Compound, Space group, Theory, Result
PbRb2CsBr5, Immm, r²SCAN with spin–orbit coupling, valence spin splitting 0.00 meV; valence spin splitting coefficient α 0.00 eV Å; conduction spin splitting 0.00 meV; conduction spin splitting coefficient α 0.00 eV Å
TcAcO4F2, P1, r²SCAN with spin–orbit coupling, valence spin splitting 120 meV; conduction spin splitting 17 meV; conduction spin splitting coefficient α 0.07 eV Å
CuLa2RbS4, Cmcm, r²SCAN with spin–orbit coupling, valence spin splitting 0.00 meV; valence spin splitting coefficient α 0.00 eV Å; conduction spin splitting 0.00 meV; conduction spin splitting coefficient α 0.00 eV Å
RbTlIBr, P4/mmm, r²SCAN with spin–orbit coupling, valence spin splitting 0.00 meV; valence spin splitting coefficient α 0.00 eV Å; conduction spin splitting 0.00 meV; conduction spin splitting coefficient α 0.00 eV Å
GaCd2AgS4, I-42m, r²SCAN with spin–orbit coupling, valence spin splitting 2 meV; valence spin splitting coefficient α 0.05 eV Å; conduction spin splitting 0.00 meV
C8H7IO2Ru, P-1, r²SCAN with spin–orbit coupling, valence spin splitting 0.00 meV; valence spin splitting coefficient α 0.00 eV Å; conduction spin splitting 0.00 meV; conduction spin splitting coefficient α 0.00 eV Å
LaLiCs2At6, Fm-3m, r²SCAN with spin–orbit coupling, valence spin splitting 0.00 meV; valence spin splitting coefficient α 0.00 eV Å; conduction spin splitting 0.00 meV; conduction spin splitting coefficient α 0.00 eV Å
MgSeO4, I-4, r²SCAN with spin–orbit coupling, valence spin splitting 0.00 meV; conduction spin splitting 0.00 meV
NaClF2, P63/mmc, r²SCAN with spin–orbit coupling, valence spin splitting 0.00 meV; valence spin splitting coefficient α 0.00 eV Å; conduction spin splitting 0.00 meV; conduction spin splitting coefficient α 0.00 eV Å
ZnTl2GeS4, I-42m, r²SCAN with spin–orbit coupling, valence spin splitting 0.00 meV; conduction spin splitting 0.00 meV
AlCdCsCl6, P312, r²SCAN with spin–orbit coupling, valence spin splitting 6 meV; conduction spin splitting 0.00 meV
TiP4O12, Pbcn, r²SCAN with spin–orbit coupling, valence spin splitting 0.00 meV; valence spin splitting coefficient α 0.00 eV Å; conduction spin splitting 0.00 meV; conduction spin splitting coefficient α 0.00 eV Å
C15H16N2O5, P21, r²SCAN with spin–orbit coupling, valence spin splitting 0.00 meV; conduction spin splitting 0.00 meV
In4Se3, Pnnm, r²SCAN with spin–orbit coupling, valence spin splitting 0.00 meV; valence spin splitting coefficient α 0.00 eV Å; conduction spin splitting 0.00 meV; conduction spin splitting coefficient α 0.00 eV Å
C10H9NO3S, P-1, r²SCAN with spin–orbit coupling, valence spin splitting 0.00 meV; valence spin splitting coefficient α 0.00 eV Å; conduction spin splitting 0.00 meV; conduction spin splitting coefficient α 0.00 eV Å
C14H20N2S2, P-1, r²SCAN with spin–orbit coupling, valence spin splitting 0.00 meV; valence spin splitting coefficient α 0.00 eV Å; conduction spin splitting 0.00 meV; conduction spin splitting coefficient α 0.00 eV Å
HfP2O7, P-1, r²SCAN with spin–orbit coupling, valence spin splitting 0.00 meV; valence spin splitting coefficient α 0.00 eV Å; conduction spin splitting 0.00 meV; conduction spin splitting coefficient α 0.00 eV Å
C9H11Br2NO2, P-1, r²SCAN with spin–orbit coupling, valence spin splitting 0.00 meV; valence spin splitting coefficient α 0.00 eV Å; conduction spin splitting 0.00 meV; conduction spin splitting coefficient α 0.00 eV Å
C7H9FO2, C2/c, r²SCAN with spin–orbit coupling, valence spin splitting 0.00 meV; valence spin splitting coefficient α 0.00 eV Å; conduction spin splitting 0.00 meV; conduction spin splitting coefficient α 0.00 eV Å
BiGaPt2Hf2, I-42d, r²SCAN with spin–orbit coupling, valence spin splitting 4 meV; valence spin splitting coefficient α 0.11 eV Å; conduction spin splitting 33 meV; conduction spin splitting coefficient α 0.45 eV Å
C11H9BrN2O2, P-1, r²SCAN with spin–orbit coupling, valence spin splitting 0.00 meV; valence spin splitting coefficient α 0.00 eV Å; conduction spin splitting 0.00 meV; conduction spin splitting coefficient α 0.00 eV Å
AgLaO2, P63/mmc, r²SCAN with spin–orbit coupling, valence spin splitting 0.00 meV; valence spin splitting coefficient α 0.00 eV Å; conduction spin splitting 0.00 meV; conduction spin splitting coefficient α 0.00 eV Å
Mo2BiLiO8, I-4, r²SCAN with spin–orbit coupling, valence spin splitting 13 meV; conduction spin splitting 220 meV
GeTeSe, P1, r²SCAN with spin–orbit coupling, valence spin splitting 180 meV; valence spin splitting coefficient α 0.83 eV Å; conduction spin splitting 130 meV
CdZn2Cl6, C2/c, r²SCAN with spin–orbit coupling, valence spin splitting 0.00 meV; valence spin splitting coefficient α 0.00 eV Å; conduction spin splitting 0.00 meV; conduction spin splitting coefficient α 0.00 eV Å
Ba2TeSe2, I4/mmm, r²SCAN with spin–orbit coupling, valence spin splitting 0.00 meV; valence spin splitting coefficient α 0.00 eV Å; conduction spin splitting 0.00 meV; conduction spin splitting coefficient α 0.00 eV Å
GaLa2SbO7, Imma, r²SCAN with spin–orbit coupling, valence spin splitting 0.00 meV; valence spin splitting coefficient α 0.00 eV Å; conduction spin splitting 0.00 meV; conduction spin splitting coefficient α 0.00 eV Å
In2Zn2S5, R3m, r²SCAN with spin–orbit coupling, valence spin splitting 0.00 meV; conduction spin splitting 0.00 meV; conduction spin splitting coefficient α 0.07 eV Å
YTl3Sb2S6, C2/m, r²SCAN with spin–orbit coupling, valence spin splitting 0.00 meV; valence spin splitting coefficient α 0.00 eV Å; conduction spin splitting 0.00 meV; conduction spin splitting coefficient α 0.00 eV Å
C4H9B5La2O15, Cc, r²SCAN with spin–orbit coupling, valence spin splitting 5 meV; conduction spin splitting 9 meV
ScLi2RbSb2, P-3m1, r²SCAN with spin–orbit coupling, valence spin splitting 0.00 meV; valence spin splitting coefficient α 0.00 eV Å; conduction spin splitting 0.00 meV; conduction spin splitting coefficient α 0.00 eV Å
CoK2H5, P4/mmm, r²SCAN with spin–orbit coupling, valence spin splitting 0.00 meV; valence spin splitting coefficient α 0.00 eV Å; conduction spin splitting 0.00 meV; conduction spin splitting coefficient α 0.00 eV Å